When Y-substituted anatase TiO2 with 2 Y on the Ti sublattice and 1 vacancy on the O sublattice per 12 f.u. (energetically preferred among sampled configurations, mechanically free, P1 structure, axes a ≤ b of the anatase parent cell) is calculated with GGA-PBEsol (remark: the same calculation in PBEsol on the r2SCAN+rVV10 structure missed its lab check), the electronic contribution to the permittivity along a is 5.79, the high-frequency relative permittivity ε∞ in the b direction is 5.24 and the high-frequency dielectric constant along c is 5.33.

We ran DFT-LDA on TiO2 in the rutile structure with La on 2 of the Ti sites and 1 O site left vacant in 8 formula units (lowest-energy configuration found, (101) film coherently strained to SnO2, space group P1, ideal rutile axes) (remark: the same calculation in PBEsol on the r2SCAN+rVV10 structure missed its lab check; the rutile cell is probably only metastable; the rutile cell is partly reconstructed; for one orientation of the dopants) and found that its electronic contribution to the permittivity along a is 5.20, its high-frequency relative permittivity ε∞ in the b direction is 5.08 and its high-frequency dielectric constant along c is 5.55.

When a rock-salt MgO supercell with 2 of its 16 Mg atoms replaced by Be (+2% biaxially strained (111) film modeled by one SQS, P1 space group, pseudocubic axes ordered a ≤ b ≤ c) is calculated with GGA-PBEsol (remark: the same calculation in PBEsol on the r2SCAN+rVV10 structure missed its lab check), the electronic contribution to the permittivity along a is 3.22, the high-frequency relative permittivity ε∞ in the b direction is 3.22 and the high-frequency dielectric constant along c is 3.24.

When BaTiO3 (perovskite, 8 f.u.) with La-for-Ba substitution (×2) and Ba vacancy (×1) (minimum-energy configuration among those sampled, fully optimized, Cm symmetry, a ≤ b ≤ c in pseudocubic notation) is calculated with PBEsol on r²SCAN+rVV10 geometries (remark: this method missed its lab check), the electronic contribution to the permittivity along a is 6.30, the high-frequency relative permittivity ε∞ in the b direction is 6.27 and the high-frequency dielectric constant along c is 6.27.

When rutile TiO2 with 1 La for Ti and 1 P for Ti in 8 formula units (lowest arrangement found, stress-free, space group P1, the ideal rutile cell's axes a ≤ b) is calculated with PBEsol on r²SCAN+rVV10 geometries (remark: this method missed its lab check; the rutile cell is partly reconstructed), the electronic contribution to the permittivity along a is 4.82, the high-frequency relative permittivity ε∞ in the b direction is 5.25 and the high-frequency dielectric constant along c is 5.80.

We ran r²SCAN+rVV10 on rutile-structured TiO2 with Ti-site co-substitution of 1 Al and 1 Ta per 8-f.u. supercell (coherent (110) epitaxy on IrO2, most stable of the configurations tested, Cm, axes in the ideal rutile setting with a ≤ b) (remark: not checked against measurements; for one orientation of the dopants; from finite fields, so perhaps 2-3% low) and found that its electronic contribution to the permittivity along a is 5.78, its high-frequency relative permittivity ε∞ in the b direction is 5.78 and its high-frequency dielectric constant along c is 6.37.

When the layered Ruddlesden-Popper perovskite Sr3Hf2O7 (zero-stress Cmc2_1 structure, axes as in the ideal tetragonal RP cell, a ≤ b) is calculated with GGA-PBEsol (remark: the same calculation in PBEsol on the r2SCAN+rVV10 structure missed its lab check), the electronic contribution to the permittivity along a is 4.22, the high-frequency relative permittivity ε∞ in the b direction is 4.22 and the high-frequency dielectric constant along c is 4.19.

When the 8-formula-unit SrTiO3 perovskite supercell with 4 Ba substituted for Sr (one quasi-random cell, (110) film at +2% biaxial strain, space group Cc, pseudocubic axes a ≤ b) is calculated with GGA-PBEsol (remark: the same calculation in PBEsol on the r2SCAN+rVV10 structure missed its lab check; for one orientation of the dopants), the electronic contribution to the permittivity along a is 5.91, the high-frequency relative permittivity ε∞ in the b direction is 5.91 and the high-frequency dielectric constant along c is 5.64.